Q: What does rev-vdW-DF2 give for an ordered monolayer of the alkyne C12H5F17 (R-C≡CH → RCC* + ½ H2, R = 1H,1H,2H,2H-perfluorodecyl) on bare Ta(110) (3.26 molecules per nm², 1 per cell) (remark: not checked against measurements)?
A: The reaction energy per molecule (from the uncoated surface and the gas, negative if favourable) is -4.65 eV, the reaction energy per area (from the uncoated surface and the gas, negative if favourable) is -15.2 eV/nm² and the work function of the uncoated surface is 4.95 eV.

Task: estimate the optB88-vdW on rev-vdW-DF2 geometries result for an ordered monolayer of the phosphonic acid C18H39O3P (R-PO(OH)2 → RPO3H* + H*, R = octadecyl, H* on a surface anion) on clean β-Ga2O3(010) slab (molecules packed at 1.46 per nm², 1 to a cell) (remark: not checked against measurements; the uncoated surface has a lower, rebuilt form; protons moved, so the layer isn't quite the equation's product).
Answer: reaction energy per molecule (from the uncoated surface and the gas, negative if favourable) -6.24 eV

Q: What does BEEF-vdW on rev-vdW-DF2 geometries give for an ordered monolayer of the silanetriol C4H12O3Si (O-H* + R-Si(OH)3 → O-Si(OH)2R* + H2O, R = butyl) on hydroxylated monoclinic HfO2 (-111) carrying terminal OH at 2.3 nm⁻² and bridging OH at 2.3 nm⁻² (molecules packed at 2.29 per nm², 1 to a cell) (remark: not checked against measurements; the silanes aren't cross-linked; protons moved, so the layer isn't quite the equation's product; includes a rearrangement of the surface)?
A: The reaction energy per molecule (from the uncoated surface and the gas, negative if favourable) is -1.41 eV.

Task: estimate the optB88-vdW on rev-vdW-DF2 geometries result for an ordered monolayer of the amine C18H39N (R-NH2 → RNH2*, R = octadecyl) on pristine Ru(0001) (molecules packed at 5.29 per nm², 1 to a cell) (remark: not checked against measurements).
Answer: reaction energy per molecule (from the uncoated surface and the gas, negative if favourable) -2.97 eV

Task: estimate the rev-vdW-DF2 result for an ordered monolayer of the carboxylic acid C5H10O2 (R-COOH → RCOO* + ½ H2, R = butyl) on bare θ-TaN(0001), ending in Ta (5.38 molecules per nm², 2 per cell) (remark: not checked against measurements; the uncoated surface has a lower, rebuilt form; a carboxylate has bent over, and binds through its carbon too).
Answer: reaction energy per molecule (from the uncoated surface and the gas, negative if favourable) -3.03 eV and reaction energy per area (from the uncoated surface and the gas, negative if favourable) -16.3 eV/nm²

Task: estimate the rev-vdW-DF2 result for an ordered monolayer of the alkyne C20H38 (R-C≡CH → RCC* + ½ H2, R = octadecyl) on pristine Al(111) (molecules packed at 4.84 per nm², 1 to a cell) (remark: not checked against measurements; a thicker slab binds a little more weakly).
Answer: reaction energy per molecule (from the uncoated surface and the gas, negative if favourable) -1.92 eV and reaction energy per area (from the uncoated surface and the gas, negative if favourable) -9.3 eV/nm²

Q: What does rev-vdW-DF2 give for an ordered monolayer of the amine C8H19N (R-NH2 → RNH2*, R = octyl) on pristine RuAl(110) (molecules packed at 5.32 per nm², 2 to a cell) (remark: not checked against measurements; r2SCAN+rVV10's magnetism here may be an artefact)?
A: The reaction energy per molecule (from the uncoated surface and the gas, negative if favourable) is -1.50 eV, the reaction energy per area (from the uncoated surface and the gas, negative if favourable) is -8.0 eV/nm² and the work function of the uncoated surface is 4.95 eV.

Task: estimate the r²SCAN+rVV10 on rev-vdW-DF2 geometries result for an ordered monolayer of the thiol C12H23F3S (R-SH → RS* + ½ H2, R = 12,12,12-trifluorododecyl) on bare Ni(111) (4.81 molecules per nm², 1 per cell) (remark: not checked against measurements).
Answer: reaction energy per molecule (from the uncoated surface and the gas, negative if favourable) -2.81 eV and work function of the uncoated surface 5.00 eV

Q: What does rev-vdW-DF2 give for an ordered monolayer of the phosphonic acid C11H25O4P (R-PO(OH)2 → RPO3H* + H*, R = 11-hydroxyundecyl, H* on a surface anion) on bare wurtzite ZnO(10-10) (2.39 molecules per nm², 2 per cell) (remark: not checked against measurements; protons moved, so the layer isn't quite the equation's product)?
A: The reaction energy per molecule (from the uncoated surface and the gas, negative if favourable) is -4.02 eV and the reaction energy per area (from the uncoated surface and the gas, negative if favourable) is -9.6 eV/nm².

Task: estimate the r²SCAN+rVV10 on rev-vdW-DF2 geometries result for an ordered monolayer of the thiol C11H25NS (R-SH → RS* + ½ H2, R = 11-aminoundecyl) on pristine Pt(111) (molecules packed at 3.75 per nm², 1 to a cell) (remark: not checked against measurements).
Answer: reaction energy per molecule (from the uncoated surface and the gas, negative if favourable) -2.76 eV and work function of the uncoated surface 5.83 eV

Task: estimate the r²SCAN+rVV10 on rev-vdW-DF2 geometries result for an ordered monolayer of the silanetriol C10H7F17O3Si (O-H* + R-Si(OH)3 → O-Si(OH)2R* + H2O, R = 1H,1H,2H,2H-perfluorodecyl) on hydroxylated monoclinic ZrO2(-111) at a bridging-OH density of 4.5 nm⁻² (molecules packed at 2.25 per nm², 1 to a cell) (remark: not checked against measurements; the silanes aren't cross-linked; protons moved, so the layer isn't quite the equation's product; includes a rearrangement of the surface).
Answer: reaction energy per molecule (from the uncoated surface and the gas, negative if favourable) -2.43 eV

Q: What does optB88-vdW on rev-vdW-DF2 geometries give for an ordered monolayer of the carboxylic acid C12H22O2 (R-COOH → RCOO* + ½ H2, R = undec-10-enyl) on pristine Cu(100) (molecules packed at 4.51 per nm², 2 to a cell) (remark: not checked against measurements)?
A: The reaction energy per molecule (from the uncoated surface and the gas, negative if favourable) is -2.20 eV.

Q: What does rev-vdW-DF2 give for an ordered monolayer of the thiol C10H5F17S (R-SH → RS* + H*, R = 1H,1H,2H,2H-perfluorodecyl, H* on a surface anion) on bare tetragonal SrTiO3(001), TiO2-ended (molecules packed at 3.3 per nm², 1 to a cell) (remark: not checked against measurements)?
A: The reaction energy per molecule (from the uncoated surface and the gas, negative if favourable) is -1.65 eV and the reaction energy per area (from the uncoated surface and the gas, negative if favourable) is -5.4 eV/nm².

Task: estimate the r²SCAN+rVV10 on rev-vdW-DF2 geometries result for an ordered monolayer of the amine C6H7N (R-NH2 → RNH2*, R = phenyl) on pristine RuO2(110) (molecules packed at 5.1 per nm², 2 to a cell) (remark: not checked against measurements; r2SCAN+rVV10's magnetism here may be an artefact; without spin, though the layer may be magnetic).
Answer: reaction energy per molecule (from the uncoated surface and the gas, negative if favourable) -1.59 eV

Task: estimate the r²SCAN+rVV10 on rev-vdW-DF2 geometries result for an ordered monolayer of the carboxylic acid C13H23F3O2 (R-COOH → RCOO* + ½ H2, R = 12,12,12-trifluorododecyl) on pristine TiN(100) (molecules packed at 4.48 per nm², 2 to a cell) (remark: not checked against measurements).
Answer: reaction energy per molecule (from the uncoated surface and the gas, negative if favourable) -3.54 eV and work function of the uncoated surface 2.78 eV

Task: estimate the BEEF-vdW on rev-vdW-DF2 geometries result for an ordered monolayer of the carboxylic acid C7H6O2 (R-COOH → RCOO* + ½ H2, R = phenyl) on pristine Ag(111) (molecules packed at 3.47 per nm², 1 to a cell) (remark: not checked against measurements).
Answer: reaction energy per molecule (from the uncoated surface and the gas, negative if favourable) -0.31 eV and work function of the uncoated surface 4.63 eV

Q: What does BEEF-vdW on rev-vdW-DF2 geometries give for an ordered monolayer of the alcohol C4H10O (R-OH → RO* + H*, R = butyl, H* on a surface anion) on bare hexagonal La2O3(0001) (4.99 molecules per nm², 2 per cell) (remark: not checked against measurements; includes a rearrangement of the surface)?
A: The reaction energy per molecule (from the uncoated surface and the gas, negative if favourable) is -0.98 eV.

Task: estimate the optB88-vdW on rev-vdW-DF2 geometries result for an ordered monolayer of the phosphonic acid C8H19O3P (R-PO(OH)2 → RPO3H* + H*, R = octyl, H* on a surface anion) on bare rutile GeO2(110) (4.2 molecules per nm², 3 per cell) (remark: not checked against measurements; sensitive to the slab's thickness; not every molecule is bonded to the surface; a proton has passed between the heads, so the equation gives their average form).
Answer: reaction energy per molecule (from the uncoated surface and the gas, negative if favourable) -3.34 eV

Task: estimate the r²SCAN+rVV10 on rev-vdW-DF2 geometries result for an ordered monolayer of the thiol C10H5F17S (R-SH → RS* + ½ H2, R = 1H,1H,2H,2H-perfluorodecyl) on bare Re(0001) (2.54 molecules per nm², 1 per cell) (remark: not checked against measurements).
Answer: reaction energy per molecule (from the uncoated surface and the gas, negative if favourable) -2.97 eV and work function of the uncoated surface 5.18 eV

Task: estimate the BEEF-vdW on rev-vdW-DF2 geometries result for an ordered monolayer of the thiol C6H6S (R-SH → RS* + ½ H2, R = phenyl) on bare CoSi2(111), ending in a Si-Co-Si trilayer (molecules packed at 3.28 per nm², 2 to a cell) (remark: not checked against measurements).
Answer: reaction energy per molecule (from the uncoated surface and the gas, negative if favourable) -1.24 eV and work function of the uncoated surface 5.37 eV

Task: estimate the optB88-vdW on rev-vdW-DF2 geometries result for an ordered monolayer of the thiol C4H10S (R-SH → RS* + ½ H2, R = butyl) on pristine Pd(111) (molecules packed at 3.81 per nm², 1 to a cell) (remark: not checked against measurements; r2SCAN+rVV10's magnetism here may be an artefact).
Answer: reaction energy per molecule (from the uncoated surface and the gas, negative if favourable) -1.96 eV

Q: What does optB88-vdW on rev-vdW-DF2 geometries give for an ordered monolayer of the phosphonic acid C11H25O3P (R-PO(OH)2 → RPO3H* + ½ H2, R = undecyl) on pristine Rh(111) (molecules packed at 4.6 per nm², 2 to a cell) (remark: not checked against measurements)?
A: The reaction energy per molecule (from the uncoated surface and the gas, negative if favourable) is -2.83 eV.

Q: What does BEEF-vdW on rev-vdW-DF2 geometries give for an ordered monolayer of the phosphonic acid C12H24F3O3P (R-PO(OH)2 → RPO3H* + ½ H2, R = 12,12,12-trifluorododecyl) on bare Co(0001) (4.76 molecules per nm², 1 per cell) (remark: not checked against measurements)?
A: The reaction energy per molecule (from the uncoated surface and the gas, negative if favourable) is -1.77 eV and the work function of the uncoated surface is 5.13 eV.

Task: estimate the rev-vdW-DF2 result for an ordered monolayer of the carboxylic acid C13H26O2 (R-COOH → RCOO* + H*, R = dodecyl, H* on a surface anion) on pristine MgO(100) (molecules packed at 3.79 per nm², 1 to a cell) (remark: not checked against measurements).
Answer: reaction energy per molecule (from the uncoated surface and the gas, negative if favourable) -2.30 eV and reaction energy per area (from the uncoated surface and the gas, negative if favourable) -8.7 eV/nm²

Task: estimate the BEEF-vdW on rev-vdW-DF2 geometries result for an ordered monolayer of the carboxylic acid C13H26O2 (R-COOH → RCOO* + H*, R = dodecyl, H* on a surface anion) on bare AlN(10-10) (4.32 molecules per nm², 2 per cell) (remark: not checked against measurements).
Answer: reaction energy per molecule (from the uncoated surface and the gas, negative if favourable) -4.63 eV

Q: What does r²SCAN+rVV10 on rev-vdW-DF2 geometries give for an ordered monolayer of the phosphonic acid C2H7O3P (R-PO(OH)2 → RPO3H* + H*, R = ethyl, H* on a surface anion) on uncoated rutile-phase SnO2(110) (molecules packed at 2.33 per nm², 1 to a cell) (remark: not checked against measurements; sensitive to the slab's thickness; protons moved, so the layer isn't quite the equation's product)?
A: The reaction energy per molecule (from the uncoated surface and the gas, negative if favourable) is -4.42 eV.

Q: What does optB88-vdW on rev-vdW-DF2 geometries give for an ordered monolayer of the amine C18H39N (R-NH2 → RNH2*, R = octadecyl) on bare α-Al2O3(1-102) (4.11 molecules per nm², 1 per cell) (remark: not checked against measurements)?
A: The reaction energy per molecule (from the uncoated surface and the gas, negative if favourable) is -3.91 eV.

Q: What does optB88-vdW on rev-vdW-DF2 geometries give for an ordered monolayer of the phosphonic acid C11H25O4P (R-PO(OH)2 → RPO3H* + ½ H2, R = 11-hydroxyundecyl) on pristine NiAl(110) (molecules packed at 3.46 per nm², 2 to a cell) (remark: not checked against measurements)?
A: The reaction energy per molecule (from the uncoated surface and the gas, negative if favourable) is -3.68 eV.

Q: What does optB88-vdW on rev-vdW-DF2 geometries give for an ordered monolayer of the sulfonic acid C4H10O3S (R-SO3H → RSO3* + H*, R = butyl, H* on a surface anion) on bare GaN(10-10) (2.43 molecules per nm², 2 per cell) (remark: not checked against measurements)?
A: The reaction energy per molecule (from the uncoated surface and the gas, negative if favourable) is -4.29 eV.

Task: estimate the rev-vdW-DF2 result for an ordered monolayer of the alkyne C8H6 (Si-H* + R-C≡CH → Si-CH=CHR*, R = phenyl) on H-terminated Si(110) (one H per surface Si atom) (molecules packed at 3.19 per nm², 2 to a cell) (remark: not checked against measurements).
Answer: reaction energy per molecule (from the uncoated surface and the gas, negative if favourable) -2.38 eV and reaction energy per area (from the uncoated surface and the gas, negative if favourable) -7.6 eV/nm²

Task: estimate the r²SCAN+rVV10 on rev-vdW-DF2 geometries result for an ordered monolayer of the alkene C8H8 (Ge-H* + R-CH=CH2 → Ge-CH2CH2R*, R = phenyl) on H-terminated Ge(111) (one H per surface Ge atom) (molecules packed at 3.61 per nm², 2 to a cell) (remark: not checked against measurements).
Answer: reaction energy per molecule (from the uncoated surface and the gas, negative if favourable) -1.65 eV

Task: estimate the rev-vdW-DF2 result for an ordered monolayer of the phosphonic acid C7H9O3P (R-PO(OH)2 → RPO3H* + ½ H2, R = benzyl) on pristine W(110) (molecules packed at 3.54 per nm², 1 to a cell) (remark: not checked against measurements).
Answer: reaction energy per molecule (from the uncoated surface and the gas, negative if favourable) -3.07 eV, reaction energy per area (from the uncoated surface and the gas, negative if favourable) -10.9 eV/nm² and work function of the uncoated surface 5.10 eV